Simulation summary

r²SCAN predicts that the (101̄1) surface plane of Co₃Al₄ (R3̄m) (3.4 Å thick film) has a γ_surf of 2.09 J/m².
MS1 predicts that the (100) surface plane of BaIrCu (C2/m) (10.6 Å thick film) (remark: doubtful: it includes the strain energy of another functional's geometry) has a γ_surf of 0.56 J/m².